Computed values

perovskite cell of 8 SrTiO3 units with 3 of its titanium atoms replaced by hafnium, space group P1, single quasi-random configuration, relaxed stress-free cell; GGA-PBEsol (remark: not checked against measurements); lowest zone-centre optical mode frequency (40-atom cell, LO–TO splitting neglected) 46 1/cm; highest Γ-point optical phonon frequency (40-atom cell, without LO-TO splitting) 842 1/cm
superlattice of alternating (111) layers of perovskite SrTiO3 and BaTiO3, 1/3 cation-plane stacking, zero stress, R3m symmetry; GGA-PBEsol (remark: not checked against measurements); lowest zone-centre optical mode frequency (40-atom cell, LO–TO splitting neglected) 87 1/cm; highest Γ-point optical phonon frequency (40-atom cell, without LO-TO splitting) 783 1/cm
a (110) superlattice of rutile TiO2 and SnO2, 2 and 2 cation planes in turn, stress-free, space group P-1; GGA-PBEsol (remark: not checked against measurements); lowest zone-centre optical mode frequency (48-atom cell, LO–TO splitting neglected) 60 1/cm; highest Γ-point optical phonon frequency (48-atom cell, without LO-TO splitting) 784 1/cm
In/Ta co-substituted anatase TiO2 with 1 In and 1 Ta on the Ti sublattice per 8 f.u., most stable configuration found, fully relaxed cell, P2 symmetry; GGA-PBEsol (remark: not checked against measurements; its symmetry isn't settled); lowest zone-centre optical mode frequency (24-atom cell, LO–TO splitting neglected) 27 1/cm; highest Γ-point optical phonon frequency (24-atom cell, without LO-TO splitting) 861 1/cm
TiO2 in the rutile structure with Ti partially replaced by Lu and Ta (1 and 1, respectively, in 8 formula units), most stable of the configurations tested, unstressed, monoclinic Cm; GGA-PBEsol (remark: not checked against measurements; its symmetry isn't settled); lowest zone-centre optical mode frequency (24-atom cell, LO–TO splitting neglected) 13 1/cm; highest Γ-point optical phonon frequency (24-atom cell, without LO-TO splitting) 831 1/cm
perovskite cell of 8 BaTiO3 units with 5 of its titanium atoms replaced by tin, one quasi-random cell, stress-free, space group Amm2; GGA-PBEsol (remark: not checked against measurements); lowest zone-centre optical mode frequency (40-atom cell, LO–TO splitting neglected) 45 1/cm; highest Γ-point optical phonon frequency (40-atom cell, without LO-TO splitting) 764 1/cm
rutile phase of TiO2, biaxially strained (001) film, ε = +3%, space group I-4; GGA-PBEsol (remark: not checked against measurements); lowest zone-centre optical mode frequency (24-atom cell, LO–TO splitting neglected) 44 1/cm; highest Γ-point optical phonon frequency (24-atom cell, without LO-TO splitting) 766 1/cm
(Ga, F) co-substituted perovskite SrTiO3 (1 Ga on Ti sites and 1 F on O sites per 4 formula units), lowest-energy configuration found, zero stress, space group Pm; GGA-PBEsol (remark: not checked against measurements); lowest zone-centre optical mode frequency (20-atom cell, LO–TO splitting neglected) 30 1/cm; highest Γ-point optical phonon frequency (20-atom cell, without LO-TO splitting) 815 1/cm